DFT results

With r2SCAN+D3(BJ), we obtain for V substituting for Ti in Ti2NbZn3 [P4/mmm] (1 in 8) (remark: doubtful: it includes the strain energy of another functional's geometry) a substitution energy of -0.19 eV.
Calculations on chlorine at the selenium position (Cl_Se) (next to 2 Mn) in CsGdMnSe3 [Cmcm, No. 63] (1 in 18) with PET-OMat-S (machine-learned potential) (remark: not the ground state) yield a substitution energy of -0.29 eV.